PBEsol on r²SCAN geometries gives Mn_i in tantalum nitride in P-62m (remark: not checked against measurements; may not be converged with the cell's size) a heat of solution of Mn from bulk manganese of 6.81 eV.

PBEsol on r²SCAN geometries predicts that one additional Ag atom in an H-free amorphous SiOC network with 9% C (charge state q = 0, lowest-energy site per supercell, averaged over supercells) (remark: not checked against measurements; the glass is a bond-switching model) has an insertion energy relative to bulk Ag of 2.83 eV and a solution energy (atomic Ag reference) of -0.26 eV.

RPBE on r²SCAN geometries gives Cr_Ir in iridium oxide in P42/mnm (remark: not checked against measurements) a heat of solution of chromium (references: bulk Cr and bulk Ir) of -3.44 eV.

PBEsol on r²SCAN geometries predicts that Ag on Ti's site in RuTi in Pm-3m (rich limits set by the pure elements or spontaneous vacancies, ignoring other compounds) (remark: not checked against measurements; may not be converged with the cell's size) has a solution energy of Ag under Ru-rich conditions, relative to bulk Ag of 1.01 eV and a solution energy of Ag under Ti-rich conditions, relative to bulk Ag of 2.52 eV.

rev-vdW-DF2 on r²SCAN+rVV10 geometries predicts that one triplet O2 molecule in amorphous TiO2 (at one cell's lowest site, centred 2.49 Å from the nearest atom of the undisturbed glass, closest contact O to O 2.69 Å) (remark: not checked against measurements; a learned potential made the glass; the search can miss sites where the gas takes an electron or reacts) has a solution energy E_sol (gas-phase reference, negative = bound) of 0.22 eV.

PBEsol on r²SCAN geometries gives an Rh atom dissolved interstitially in amorphous Y2Si2O7 (net charge -1, Fermi energy at midgap, cell average over ground-state sites) (remark: not checked against measurements; a learned potential made the glass) an insertion energy relative to bulk Rh of 3.26 eV and a solution energy (atomic Rh reference) of -3.41 eV.

PBEsol on r²SCAN geometries predicts that Ni_B in hafnium diboride in P6/mmm (remark: not checked against measurements; may not be converged with the cell's size) has a heat of solution of nickel (references: bulk Ni and bulk B) of 1.92 eV.

r2SCAN meta-GGA gives Al_Si in zirconium disilicide in Cmcm (lowest-energy inequivalent site) (remark: not checked against measurements) a heat of solution of aluminum (references: bulk Al and bulk Si) of -0.11 eV.